Calculated properties

[HSE06] monoclinic HfO2 (P21/c), Os on Hf's site, charge -1, spin 1/2, about C1 symmetry, nucleus: Hf with 7 O at 2.03 to 2.26 Å, 3.33 Å from the atom with the most spin (remark: hardly checked against measurements for such a metal; the isotropic part lacks core polarization): isotropic ¹⁷⁷Hf hyperfine coupling a = 13.0 MHz, axial ¹⁷⁷Hf hyperfine coupling b (A∥ = a + 2b) = 0.57 MHz